First-principles data

formula & space group & method & remark & formation energy [eV/atom] \\
\hline
LiCoF4 & No. 14 & DFT (PBE) & not the ground state & -2.16 \\